Computed values

Within r2SCAN meta-GGA, hydrogen in an interstitial position in Pt7RuNi8 [P4/mmm] is found to have a H–host binding energy for a single guest atom of -0.05 eV, a change in cell volume induced by one extra hydrogen atom of 1.4 Å^3, a net spin moment change of the simulation cell after inserting one hydrogen atom of -0.87 Bohr magnetons and a total moment difference M_tot(host) − M_tot(host + one H atom) of 0.87 Bohr magnetons.
Within r2SCAN meta-GGA, hydrogen in an interstitial position in WTiB2 [Amm2] is found to have a H–host binding energy for a single guest atom of -0.82 eV, a change in cell volume induced by one extra hydrogen atom of 2.2 Å^3 and a net spin moment change of the simulation cell after inserting one hydrogen atom of 0.00 Bohr magnetons.
Within r2SCAN meta-GGA, interstitial H in Ni4GeSi7 [P-43m] is found to have a H–host binding energy for a single guest atom of -1.67 eV, a change in cell volume induced by one extra hydrogen atom of 2.4 Å^3 and a net spin moment change of the simulation cell after inserting one hydrogen atom of 0.00 Bohr magnetons.
Within r2SCAN+rVV10, hydrogen in an interstitial position in ordered Sr0.75Ca0.25Bi3 [Im-3m] is found to have a H–host binding energy for a single guest atom of -0.83 eV, a change in cell volume induced by one extra hydrogen atom of 7.8 Å^3 and a net spin moment change of the simulation cell after inserting one hydrogen atom of 0.00 Bohr magnetons.